## monoclinic AgCd₂InS₄ in Cm, no. 8, Br(S) center (next to 1 Ag, 1 Cd and 2 In), site fraction 1/16
r2SCAN+SOC results
remark: doubtful: it includes the strain energy of another functional's geometry
energy of substitution: 0.9 eV

## A15 Ta₃Au, In(Au) center, site fraction 1/8
GGA-PBEsol results
density of states within about 0.4 eV of the Fermi energy: 1.080 states/eV per atom